[r²SCAN] MoB₂ (molybdenum diboride) in No. 194: lowest Γ-point phonon frequency excluding acoustic modes (imaginary reported as negative) = 120.0 cm⁻¹
[rVV10] AsScSeTe₂ in No. 166: lowest Γ-point phonon frequency excluding acoustic modes (imaginary reported as negative) = 18.35 cm⁻¹
[PBEsol] Pb8S3Se4Te in R3m: lowest Γ-point phonon frequency excluding acoustic modes (imaginary reported as negative) = 22.77 cm⁻¹
[PBEsol] PdPt₃ in No. 139, +1.5% (001) biaxial strain: lowest Γ-point phonon frequency excluding acoustic modes (imaginary reported as negative) = 117.1 cm⁻¹
[PET-OMAD-S+D3(BJ) (machine-learned potential)] ScLuTe₂BrCl in No. 25, +3% (001) biaxial strain: lowest Γ-point phonon frequency excluding acoustic modes (imaginary reported as negative) = 24.11 cm⁻¹
[MACE-MPA-0+D3(BJ) (machine-learned potential)] ZrHf₂SSe₅ in No. 8, -2% (001) biaxial strain: lowest Γ-point phonon frequency excluding acoustic modes (imaginary reported as negative) = 53.49 cm⁻¹
[r²SCAN] ordered BeSn₀.₅Ge₀.₅P₂ in No. 82, ε_biax = -1.5% in the (001) plane, all other strains zero: lowest Γ-point phonon frequency excluding acoustic modes (imaginary reported as negative) = 119.9 cm⁻¹
[r²SCAN] VSrF₆ in No. 166 (remark: doubtful): lowest Γ-point phonon frequency excluding acoustic modes (imaginary reported as negative) = -640.4 cm⁻¹